First-principles data

intermetallic Mg8Bi(100) [I4/mmm, #139] (film thickness 4.9 Å) was studied in r2SCAN+SOC (remark: doubtful), where its electronic DOS in a window of about ±0.2 eV centered on the Fermi energy equals 0.632 states/eV per atom.

Y4P3Bi [Pm-3m, #221] was studied in r²SCAN, where its density ρ equals 5.424 g/cm3, its average distance from each atom to its closest neighbor equals 2.930 angstrom, its cell parameter a equals 5.861 angstrom and its mean nearest-neighbour (NN) distance of phosphorus for a coordination number of 6 equals 2.930 angstrom.

Within LDA+U, a (0001)-oriented film of lithium nickel oxide (Li2NiO2) (ca. 10 Å thick, outermost lithium exchanged for silver) is found to have a net magnetization of 0.4 μB per atom.

Within HSEsol, Ge substituting for Si in Rh4NiSi2 [R-3m] (1 in 8) is found to have an electronic DOS in a window of about ±0.4 eV centered on the Fermi energy of 0.509 states/eV per atom.